Crystal, Symmetry, Case, Functional, Remark, Substitution energy [eV]
monoclinic InGa₄AlP₆, C2, "point defect Sn_In, sublattice concentration 1/4", HSE, doubtful, 1.8
orthorhombic MgZnS₂, Pmn2₁, "point defect Cd_Zn, sublattice concentration 1/16", HSE, doubtful: it includes the strain energy of another functional's geometry, 0.4
trigonal Mg₃RuZn₈, P3m1, "point defect Cd_Mg (next to 1 Mg, 3 Ru and 12 Zn), sublattice concentration 1/9", r²SCAN, -, 0.8
hexagonal Sr₂Zn₂Sb₂O, P6₃/mmc, "point defect Al_Zn, sublattice concentration 1/12", HSE, doubtful: it includes the strain energy of another functional's geometry, 0.2
IrSn, P-3m1, "Co substituting for Ir, 1 in 18", r²SCAN, -, 0.9
rhombohedral HgZn₂S₃, R3m, "point defect Al_Zn (site 1 of 2), sublattice concentration 1/8", GGA-PBEsol, -, 0.4
Ge2S3Se, Cm, "Te substituting for Se, 1 in 6", r²SCAN, doubtful: it includes the strain energy of another functional's geometry, 0.5
orthorhombic Sr₂MnNi₃Ge₄, C222, "point defect Fe_Ni (5-fold site), sublattice concentration 1/9", r²SCAN, -, 1.1
Cu3SbS4, Pmn21, "Te substituting for S (site 3 of 3), 1 in 16", HSE, -, 0.6
monoclinic Ta₂W₃C₅, Cm, "point defect Mo_W (site 2 of 2), sublattice concentration 1/9", HSE, -, 0.0
Rh3Si, I4/mcm, "Al substituting for Si, 1 in 8", r2SCAN+SOC, -, 0.2
hexagonal La2O3, P-3m1, "S substituting for O (6-fold site), 1 in 18", MACE-MPA-0 (machine-learned potential), -, 2.2